diindium pentatelluride(I) (Cc) by r²SCAN+rVV10 and r²SCAN (remark: signs depend on the cell's orientation) → piezoelectric coefficient d$_{11}$ 59.3 pC/N, piezoelectric coefficient d$_{12}$ -15.0 pC/N, piezoelectric coefficient d$_{13}$ -19.6 pC/N, piezoelectric coefficient d$_{15}$ -122 pC/N, piezoelectric coefficient d$_{24}$ -7.0 pC/N, piezoelectric coefficient d$_{26}$ -4.1 pC/N
La$_3$Y$_{13}$O$_{24}$ (C2) by r²SCAN (remark: signs depend on the cell's orientation) → piezoelectric coefficient d$_{34}$ 0.7 pC/N, piezoelectric coefficient d$_{36}$ 0.0 pC/N
Ti$_2$Ni$_2$InBi (I$\bar{4}$2d) by r²SCAN (remark: signs depend on the cell's orientation) → piezoelectric coefficient d$_{14}$ 14.7 pC/N, piezoelectric coefficient d$_{36}$ 14.8 pC/N
ScCrV$_2$O$_6$ (P1) by r²SCAN+U and HSE06 (remark: signs depend on the cell's orientation) → piezoelectric coefficient d$_{11}$ -2.8 pC/N, piezoelectric coefficient d$_{12}$ 2.6 pC/N, piezoelectric coefficient d$_{13}$ 0.4 pC/N, piezoelectric coefficient d$_{14}$ 3.9 pC/N, piezoelectric coefficient d$_{15}$ 4.4 pC/N, piezoelectric coefficient d$_{16}$ 2.6 pC/N
ordered Mg$_{0.25}$Hg$_{0.5}$Cd$_{0.25}$S (I$\bar{4}$2m) by r²SCAN+rVV10 and r²SCAN (remark: signs depend on the cell's orientation) → piezoelectric coefficient d$_{14}$ 26.5 pC/N, piezoelectric coefficient d$_{36}$ 19.0 pC/N
Na$_{10}$EuSn$_{12}$ (I$\bar{4}$3m) by r²SCAN and PBEsol+U (remark: signs depend on the cell's orientation) → piezoelectric coefficient d$_{14}$ -9.8 pC/N
LaMgFeSnO$_6$ (Pc) by r²SCAN+U and HSE06 (remark: signs depend on the cell's orientation) → piezoelectric coefficient d$_{31}$ 0.3 pC/N, piezoelectric coefficient d$_{32}$ 0.7 pC/N, piezoelectric coefficient d$_{33}$ -2.5 pC/N, piezoelectric coefficient d$_{35}$ -3.7 pC/N
Y$_2$Mo$_3$O$_{12}$ (yttrium molybdate) (Pba2) by r²SCAN (remark: signs depend on the cell's orientation) → piezoelectric coefficient d$_{15}$ -5.4 pC/N, piezoelectric coefficient d$_{24}$ 5.8 pC/N, piezoelectric coefficient d$_{31}$ -1.2 pC/N, piezoelectric coefficient d$_{32}$ 0.0 pC/N, piezoelectric coefficient d$_{33}$ -0.2 pC/N
PtSi$_3$P$_2$ (P1) by r²SCAN (remark: signs depend on the cell's orientation) → piezoelectric coefficient d$_{31}$ -0.3 pC/N, piezoelectric coefficient d$_{32}$ -0.3 pC/N, piezoelectric coefficient d$_{33}$ 0.6 pC/N, piezoelectric coefficient d$_{34}$ -2.0 pC/N, piezoelectric coefficient d$_{35}$ 0.4 pC/N, piezoelectric coefficient d$_{36}$ -0.1 pC/N
MnGa$_2$SeS$_3$ (P1) by r²SCAN and HSE06 (remark: signs depend on the cell's orientation) → piezoelectric coefficient d$_{11}$ -0.5 pC/N, piezoelectric coefficient d$_{12}$ 0.5 pC/N, piezoelectric coefficient d$_{13}$ 0.0 pC/N, piezoelectric coefficient d$_{14}$ 2.4 pC/N, piezoelectric coefficient d$_{15}$ 0.3 pC/N, piezoelectric coefficient d$_{16}$ 0.1 pC/N
ZnInGaTe$_2$Se$_2$ (P1) by r²SCAN+rVV10 and r²SCAN (remark: signs depend on the cell's orientation) → piezoelectric coefficient d$_{31}$ -1.7 pC/N, piezoelectric coefficient d$_{32}$ 1.6 pC/N, piezoelectric coefficient d$_{33}$ 0.0 pC/N, piezoelectric coefficient d$_{34}$ 0.7 pC/N, piezoelectric coefficient d$_{35}$ -1.3 pC/N, piezoelectric coefficient d$_{36}$ 6.5 pC/N
LiYMo$_3$O$_8$ (P3m1) by r²SCAN+U and HSE06 (remark: signs depend on the cell's orientation) → piezoelectric coefficient d$_{15}$ -5.4 pC/N, piezoelectric coefficient d$_{22}$ 1.2 pC/N, piezoelectric coefficient d$_{31}$ -0.4 pC/N, piezoelectric coefficient d$_{33}$ 1.7 pC/N